Calculations on MgScS₂I [No. 119] (+0.75% (001) biaxial strain) with DFT-r2SCAN yield an E_strained − E_unstrained of 0.461 meV/atom and a mean in-plane stress σ_∥ (positive = tensile) of 0.399 GPa.
Calculations on ZrO₂ [No. 137] ([001] axis strained uniaxially by +0.5%) with DFT-PBE yield an E_strained − E_unstrained of 0.165 meV/atom and a stress along the uniaxial loading direction (positive for tension) of 1.185 GPa.
Calculations on thortveitite-type In₂Si₂O₇ (-2% (001) biaxial strain) with DFT-PBEsol yield an E_strained − E_unstrained of 6.743 meV/atom and a mean in-plane stress σ_∥ (positive = tensile) of -4.320 GPa.
Calculations on a 2D form of GeBiSbTe₄ (+2% equibiaxial in-plane strain) with DFT-PBE yield an E_strained − E_unstrained of 5.644 meV/atom and an avg. in-plane σ_2D (tension > 0) of 1.889 N/m.
With MACE-MPA-0 (machine-learned potential), we obtain for Co₅Pd₂ [No. 12] (+1.5% (100) biaxial strain) an E_strained − E_unstrained of 5.284 meV/atom and a mean in-plane stress σ_∥ (positive = tensile) of 4.404 GPa.
Calculations on B2 TiRu [Pm-3m] (+3% uniaxial strain along [001]) with SevenNet-l3i5 (machine-learned potential) yield an E_strained − E_unstrained of 8.785 meV/atom and a stress along the uniaxial loading direction (positive for tension) of 6.342 GPa.
Calculations on SnGe₃ [No. 156] ([0001] axis strained uniaxially by +0.5%) with MACE-MPA-0 (machine-learned potential) yield an E_strained − E_unstrained of 0.203 meV/atom and a stress along the uniaxial loading direction (positive for tension) of 0.496 GPa.
Calculations on HfWO₅ [No. 7] (shear strain of +3% between the [010] and [100] directions) with PET-MAD-S 1.6 (machine-learned potential) yield an E_strained − E_unstrained of 1.903 meV/atom and a shearing stress (τ) of 1.447 GPa.
Calculations on GaAlNP [Pmm2] (-2% biaxial strain in the (001) plane) with DFT (LDA) yield an E_strained − E_unstrained of 6.867 meV/atom and a mean in-plane stress σ_∥ (positive = tensile) of -3.672 GPa.
Calculations on La₂Zr₂O₇ [No. 227] ([001] axis strained uniaxially by +1.5%) with PET-MAD-S 1.6 (machine-learned potential) yield an E_strained − E_unstrained of 2.002 meV/atom and a stress along the uniaxial loading direction (positive for tension) of 3.017 GPa.
With rSCAN, we obtain for Ba₂Si [No. 225] (-1.5% (001) biaxial strain) an E_strained − E_unstrained of 3.512 meV/atom and a mean in-plane stress σ_∥ (positive = tensile) of -0.872 GPa.
Calculations on Ta₂O₅ [No. 65] (+1.5% (001) biaxial strain) with PET-MAD-S 1.6 (machine-learned potential) yield an E_strained − E_unstrained of 10.01 meV/atom and a mean in-plane stress σ_∥ (positive = tensile) of 7.553 GPa.
With SevenNet-l3i5 (machine-learned potential), we obtain for BaNiSe₂ [No. 166] (-1% (0001) biaxial strain) an E_strained − E_unstrained of 1.087 meV/atom and a mean in-plane stress σ_∥ (positive = tensile) of -0.696 GPa.
Calculations on Zr₂CoCu [No. 6] ([001] axis strained uniaxially by -1.5%) with SevenNet-l3i5 (machine-learned potential) yield an E_strained − E_unstrained of 0.446 meV/atom and a stress along the uniaxial loading direction (positive for tension) of -0.554 GPa.
With MACE-MPA-0 (machine-learned potential), we obtain for NaLiMn₂S₄ [No. 6] (-1.5% (001) biaxial strain) an E_strained − E_unstrained of 2.130 meV/atom and a mean in-plane stress σ_∥ (positive = tensile) of -1.039 GPa.
With DFT-PBEsol, we obtain for Cd₅SeTe₄ [No. 160] (-0.8% (0001) biaxial strain) an E_strained − E_unstrained of 1.172 meV/atom and a mean in-plane stress σ_∥ (positive = tensile) of -0.601 GPa.
Calculations on Mo2Re [Fmmm] (+2% biaxial strain in the (001) plane) with PET-OMat-S (machine-learned potential) yield an E_strained − E_unstrained of 15.28 meV/atom and a mean in-plane stress σ_∥ (positive = tensile) of 7.593 GPa.
Calculations on wurtzite AlAs ([1-100] axis strained uniaxially by -0.75%) with DFT-PBE yield an E_strained − E_unstrained of 0.455 meV/atom and a stress along the uniaxial loading direction (positive for tension) of -0.784 GPa.
Calculations on SnGe [P3m1] (-1% biaxial strain in the (0001) plane) with DFT-PBEsol yield an E_strained − E_unstrained of 2.023 meV/atom and a mean in-plane stress σ_∥ (positive = tensile) of -1.010 GPa.
With DFT-PBEsol, we obtain for cubic perovskite BaZrO₃ (shear strain of +2.25% between the [001] and [110] directions) an E_strained − E_unstrained of 2.000 meV/atom and a shearing stress (τ) of 1.946 GPa.
Calculations on Ga₄SbP₃As₂ [No. 8] (+1% (001) biaxial strain) with DFT-PBEsol yield an E_strained − E_unstrained of 0.983 meV/atom and a mean in-plane stress σ_∥ (positive = tensile) of 0.763 GPa.
With PET-MAD-S 1.6 (machine-learned potential), we obtain for O3-LiCoO₂ (-1.5% (11-20) biaxial strain) an E_strained − E_unstrained of 3.636 meV/atom and a mean in-plane stress σ_∥ (positive = tensile) of -5.025 GPa.
Calculations on hcp Ag [No. 194] (-1% (0001) biaxial strain) with DFT (LDA) (remark: doubtful) yield an E_strained − E_unstrained of 2.586 meV/atom.
With PET-OMAD-S (machine-learned potential), we obtain for Al₄PSbAs₂ [No. 82] (+2.4% (001) biaxial strain, out-of-plane dimension fixed) an E_strained − E_unstrained of 12.02 meV/atom and a mean in-plane stress σ_∥ (positive = tensile) of 3.236 GPa.
With Stillinger-Weber (force field), we obtain for Zn₄S₃Se [No. 156] ([0001] axis strained uniaxially by +1%) an E_strained − E_unstrained of 0.546 meV/atom and a stress along the uniaxial loading direction (positive for tension) of 0.844 GPa.
Calculations on Sr₂ZnMoO₆ [No. 225] ([001] axis strained uniaxially by +2%) with DFT-PBE yield an E_strained − E_unstrained of 1.876 meV/atom and a stress along the uniaxial loading direction (positive for tension) of 2.486 GPa.
Calculations on CoNi₂Si₆ [No. 164] (-4.5% (0001) biaxial strain, out-of-plane dimension fixed) with GFN1-xTB (tight binding) yield an E_strained − E_unstrained of 52.77 meV/atom and a mean in-plane stress σ_∥ (positive = tensile) of -14.80 GPa.
Calculations on TiVGe₂Si₂ [No. 22] (shear strain of +2.25% between the [001] and [100] directions) with MACE-MPA-0 (machine-learned potential) yield an E_strained − E_unstrained of 2.642 meV/atom and a shearing stress (τ) of 2.618 GPa.
Calculations on Ba2BiTaO6 [R-3] (+1% biaxial strain in the (0001) plane) with DFT-PBE yield an E_strained − E_unstrained of 2.064 meV/atom and a mean in-plane stress σ_∥ (positive = tensile) of 2.149 GPa.
With DFT-PBEsol, we obtain for GeSi3 [P3m1] (+1.6% uniaxial strain along [0001]) an E_strained − E_unstrained of 3.026 meV/atom and a stress along the uniaxial loading direction (positive for tension) of 2.949 GPa.
Calculations on Ga₂AlPAs₂ [No. 119] ([100] axis strained uniaxially by +1.5%) with DFT-PBEsol yield an E_strained − E_unstrained of 1.678 meV/atom and a stress along the uniaxial loading direction (positive for tension) of 1.699 GPa.
Calculations on Mg₂ZnO₃ [No. 164] (-2.4% (0001) biaxial strain) with DFT-r2SCAN yield an E_strained − E_unstrained of 13.99 meV/atom and a mean in-plane stress σ_∥ (positive = tensile) of -10.32 GPa.